First-principles data

| Crystal | Symmetry | System | Functional | Remark | Result |
|---|---|---|---|---|---|
| NaCl-type NaH(110) surface | - | NaH termination above NaH | r2SCAN | - | height of occupied surface states above the valence-band maximum (VBM) 0.34 eV; empty surface state depth below E_C 0.55 eV; mean tensile surface stress (τ_11 + τ_22)/2 0.1 N/m |
| alpha-SnF2(10-1) surface | - | F termination above Sn, from the bulk band edges | HSE06 | - | E_vac − E_CBM 1.87 eV |
| Ti5Si3C(0001) surface | P63/mcm, no. 193 | a half layer of Ti2C termination above Ti3Si3 | r2SCAN | - | outward relaxation of surface Ti atoms relative to the slab center -0.05 Å; outward relaxation of surface C atoms relative to the slab center -0.87 Å |
| NaBa4Sb3O12 | Im-3m, no. 229 | self-localized hole | r2SCAN | - | polaron self-trapping energy 0.47 eV; energy level above the valence band maximum 1.53 eV; lattice distortion energy 1.06 eV; migration barrier 0.15 eV |
| HfTa2P(100) surface | Cmcm, no. 63 | HfTa2P termination above HfTa2P | r2SCAN | - | outward relaxation of surface Hf atoms relative to the slab center -0.23 Å; outward relaxation of surface Ta atoms relative to the slab center -0.06 Å; outward relaxation of surface P atoms relative to the slab center 0.08 Å |
| BaMn2Ge2 | I4/mmm, no. 139 | neutral missing barium atom, Ba-rich | r2SCAN | - | defect formation enthalpy ΔH_f 3.57 eV |
| ZnTe | F-43m | N on Te's site next to N on Te's site | HSE06 | the host may rearrange around N_Te–N_Te(+2) | E_b (N(Te)[1−] + N(Te)[1−] + 4 h⁺ → (N(Te)-N(Te))[2+], energy cost of separating the pair) 2.30 eV |
| h-ZrRuP(10-10) surface | P-62m, no. 189 | Zr termination above P | r2SCAN | - | work function 3.56 eV |
| BiTa7O19 | P-6c2, no. 188 | native bismuth interstitial, in the growth that favours it most | r2SCAN with HSE06 band edges | further charges may be stable | formation energy in the +3 charge state with the Fermi level at the valence band maximum -7.16 eV; formation energy in the +2 charge state with the Fermi level at the valence band maximum -3.66 eV; formation energy in the +1 charge state with the Fermi level at the valence band maximum -0.42 eV; formation energy in the 0 charge state with the Fermi level at the valence band maximum 3.16 eV; formation energy in the -1 charge state with the Fermi level at the valence band maximum 7.00 eV |
| 4H-SiC | - | potassium hopping between interstitial positions, 1+ charge state | HSE06 | r2SCAN's barrier changed by -0.42 eV from the smaller supercell to the larger, so it may not be converged in the cell's size; At the highest saddle the closed shell isn't the lowest electronic state; r2SCAN's value in the smaller cell, where this and the later corrections are taken, differs from the larger cell's by 0.43 eV; this method missed its lab check | E_m in the (0 0 1) plane 2.14 eV |
| α-quartz SiO2 | P3221 | As on O's site | r2SCAN with HSE06 band edges | further charges may be stable | no-phonon line energy for hole trapping by the defect in charge state -1 5.16 eV; Franck–Condon relaxation energy on hole trapping by the -1 charge state 0.99 eV; average phonon energy for hole capture in charge state -1 85 meV; lower-bound estimate of the Huang–Rhys parameter S for hole trapping in charge state -1 11.7; ΔE_b (classical, nonradiative hole capture, q = -1) 4.39 eV; emission peak energy for radiative hole capture in charge state -1 4.17 eV |
| Y5Mo2O12 | C2, no. 5 | neutral missing oxygen atom, site 4c at 0.16 0.25 0.08, O-rich | r2SCAN+U | - | change in net magnetisation -2 Bohr magnetons |
| zinc-blende GaAs | F-43m, no. 216 | complex formed by sulfur replacing arsenic and silicon replacing arsenic | HSE06 | - | E_b (S(As)[1+] + Si(As)[1−] → (S(As)-Si(As))[0], energy cost of separating the pair) 0.30 eV |
| YMgAu2(110) surface | Fm-3m, no. 225 | YMgAu2 termination above YMgAu2 | r2SCAN | - | mean tensile surface stress (τ_11 + τ_22)/2 1.5 N/m |
| ordered Sr0.5Ca0.5N(31-1) surface | C2/m, no. 12 | Ca termination above Sr2N4, from the bulk band edges | r2SCAN | - | IP 2.62 eV |
| AgCuZnSnSe4 | I-4, no. 82 | hydrogen interstitial | HSE06 | - | (0/1+) level relative to the valence band maximum 0.79 eV; donor ionization energy (0/1+) 0.00 eV |
| alpha-TeO2 | - | sulfur replacing oxygen, in the growth that favours it most | r2SCAN with HSE06 band edges | further charges may be stable | formation energy with the Fermi level at midgap 2.21 eV |
| Ca2Co6P5(101) surface | I4/mmm, no. 139 | Co termination above P, P, Co and Ca | r2SCAN | - | surface formation energy 1.69 J/m^2 |
| beta-GaSe | P63/mmc, no. 194 | chlorine replacing selenium | HSE06 | - | (1−/1+) level relative to the valence band maximum 1.32 eV; (1−/1+) level's depth below the conduction band minimum 0.56 eV |
| BaPtAuSn2(001) surface | P4/nmm, no. 129 | a half layer of Au termination above Sn | r2SCAN | - | mean tensile surface stress (τ_11 + τ_22)/2 -0.6 N/m |
| CaC2O4(301) surface | Pmna, no. 53 | CaCO2 termination above CO2 | r2SCAN | - | mean tensile surface stress (τ_11 + τ_22)/2 0.4 N/m |
| rutile NiF2(101) surface | P42/mnm, no. 136 | F termination above Ni, from the bulk band edges | HSE06 | - | E_vac − E_CBM 2.87 eV |
| Sc2Nb3Ge4(100) surface | Pnma, no. 62 | 2 Sc termination above Ge | r2SCAN | - | work function 3.51 eV |
| zinc-blende InP | F-43m | interstitial P | r2SCAN+rVV10 with HSE06 band edges | - | no-phonon line energy for hole trapping by the defect in charge state 0 0.71 eV; Franck–Condon relaxation energy on hole trapping by the 0 charge state 0.60 eV; average phonon energy for hole capture in charge state 0 21 meV; ΔE_b (classical, nonradiative hole capture, q = 0) 0.00 eV |